formula; case; theory; remark; result
OH-terminated amorphous SiO2 (4.1 OH nm⁻²); reaction O-H* + IMe → O* and (IMe·H)* (IMe = 1,3-dimethylimidazol-2-ylidene), 1.45 nm² cell, gas at 10 Pa; transition-state theory on rev-vdW-DF2//r2SCAN+rVV10; "this method missed its lab check on sticking probabilities; no saddle was found; one patch of a glass that a learned potential made; the reference surface relaxed to a lower form; the slab has a lower form"; log10 of forward reaction events per site per second at 250 °C, disregarding the reverse reaction 4.4
clean (110) facet of Mo; "reaction MoCl5 → MoCl4* + Cl* at a full inhibitor layer of pyridine (bound by pyridine → C5H4N* + ½ H2; 4.6 per nm²), 1.54 nm² cell, gas at 10 Pa"; transition-state theory on rev-vdW-DF2//r2SCAN+rVV10; "not checked against measurements; each molecule is taken to wait as the bound ion; the adsorbed precursor is ionized, so this holds only at about one per cell; with estimated vibrations"; log10 of forward reaction events per site per second at 400 °C, disregarding the reverse reaction 4.1
amorphous Al2O3 with 7.2 OH per nm²; reaction O-H* + IMe → O* and (IMe·H)* (IMe = 1,3-dimethylimidazol-2-ylidene), 1.11 nm² cell, gas at 10 Pa; transition-state theory on rev-vdW-DF2//r2SCAN+rVV10; "this method missed its lab check on sticking probabilities; no saddle was found; one patch of a glass that a learned potential made; the slab has a lower form"; log10 of forward reaction events per site per second at 250 °C, disregarding the reverse reaction 4.4
clean TiN(100); "reaction [C5H4N]* + MoCl5 → Cl* + [C5H4N]MoCl4* at a full inhibitor layer of pyridine (bound by pyridine → C5H4N* + ½ H2; 4.5 per nm²), less one molecule per cell,, 1.78 nm² cell, gas at 10 Pa"; transition-state theory on rev-vdW-DF2//r2SCAN+rVV10; "not checked against measurements; with estimated vibrations"; log10 of forward reaction events per site per second at 400 °C, disregarding the reverse reaction 4.0